Calculations on niobium tungsten molybdenum sulfide (NbWMo2S8) (Pmm2, No. 25) (shear strain of +4.5% between the [100] and [001] directions) with GFN1-xTB (tight binding) yield an electronic DOS in a window of about ±0.4 eV centered on the Fermi energy of 0.361 states/eV per atom, a strain-induced change in total energy of 6.198 meV/atom and a shearing stress (τ) of 2.584 GPa.